DFT results

* amorphous SiO2 with a surface concentration of 1.4 free –OH sites/nm², etch step (*O)2Si(OH)2 + H2O(g) → (*O)Si(OH)3 + *OH (H2O breaking the Si-O back bond; once the site has reacted with 1 H2O), at the Si atom initially coordinated to four O atoms at 1.61, 1.62, 1.63 and 1.63 Å, breaking the 1.63 Å bond, 1.45 nm² supercell: r2SCAN+rVV10 (remark: one patch of a glass that a learned potential made; one site of one small amorphous model; the surface is metastable, as it has a lower form) ΔE_ZPE, adsorbed reactant to TS -0.07 eV, zero-point vibrational energy (ZPVE) contribution to the transition state energy relative to isolated reactants 0.05 eV, ZPE correction to E_ads (before reaction) 0.11 eV, zero-point vibrational energy (ZPVE) contribution to the reaction energy from isolated reactants to product 0.09 eV
* dimerized Ge(100)-(2×1) with one terminal Ge-H bond per dimer atom, etch step Br2(g) → Br (on a further H) + Br (on the site's own Ge and its neighbour Ge), with the surface's Ge-Ge (the named bond) and Ge-H parted, which frees HBr (the first reaction of Br2 near the Ge-Ge dimer bond of (*Ge)2(*GeH)GeBr), A_cell = 1.28 nm²: r2SCAN+rVV10 ΔE_ZPE, adsorbed reactant to TS -0.01 eV, zero-point vibrational energy (ZPVE) contribution to the transition state energy relative to isolated reactants 0.00 eV, ZPE correction to E_ads (before reaction) 0.01 eV, zero-point vibrational energy (ZPVE) contribution to the reaction energy from isolated reactants to product 0.02 eV